H2 adsorbed on Ru(10-15) precovered with 2.4 (EtCp) per nm², 1.69 nm² cell / optB88-vdW//rev-vdW-DF2 (remark: the same calculation in rev-vdW-DF2 missed its lab check on clean surfaces; it may split as it lands; the clean surface's cell may differ in width) / change in adsorption energy from the clean surface (positive if weaker): 0.34 eV